Computed values

According to HSE06, Zr6AgGa [Pm-3] (remark: doubtful: it includes the strain energy of another functional's geometry) has an E_form of -0.15 eV per atom. According to r2SCAN+D3(BJ), BiAsS [C2/m] (at 1 gigapascals) has a cell volume per atom of 24.8 Å³ per atom. According to r2SCAN, Li2KInCl6 [R-3] has a minimum optical phonon frequency ω_min at the Γ point (imaginary modes negative) of 70.70 cm⁻¹, a relative permittivity εr (electronic contribution, averaged over directions) of 2.527, a directionally averaged long-wavelength refractive index of 1.590 and a birefringence (ne − no) of -0.104. According to optB86b-vdW, La2ScSn2 [Immm] has an average DOS within approximately ±0.2 eV of the Fermi level of 1.018 states/eV per atom. According to r2SCAN, AgTlTe [P4/nmm] has a reciprocal of the direction-averaged inverse hole effective mass of 0.446 m₀ and an energy relative to the Pnma phase of 9.40 meV per atom. According to HSE06, Ti2Ta5Hf [I4/mmm] has a calculated band gap of 0.00 eV. At the HSE06 level, chalcopyrite AgInTe2 (+2.25% strain along [110], no Poisson relaxation) shows a calculated direct band gap of 0.935 eV, an energy relative to the unstrained structure of 3.275 meV per atom and a uniaxial stress σ (positive in tension) of 1.345 GPa. In the lab, unstrained AgInTe2 (I-42d) shows a smallest direct gap of 1.12 eV (300 K, absorption). According to PBEsol+DMFT, MnPSe [Pmn21] has a largest long-lived d-shell local moment in the paramagnetic state of 0.473 μB and a maximum short-time (τ = 0) d-shell moment of 1.883 μB. At the B3LYP level, SrAuF5 [P-1] (with the lattice vectors of CaAuF5) (remark: doubtful: it relaxed to a cell whose proportions differ from the given one's by over 8%) shows a calculated direct band gap of 4.430 eV. According to MS2, InN [P-6m2] has an average DOS within approximately ±0.2 eV of the Fermi level of 0.133 states/eV per atom. According to r2SCAN, AuLaO2 [R-3m] has a minimum optical phonon frequency ω_min at the Γ point (imaginary modes negative) of 82.34 cm⁻¹, a relative permittivity εr (electronic contribution, averaged over directions) of 4.750, a directionally averaged long-wavelength refractive index of 2.180 and a birefringence (ne − no) of -0.020. At the HSE06 level, NbMoRh2Al4 [P-4m2] shows an E_form of -0.49 eV per atom.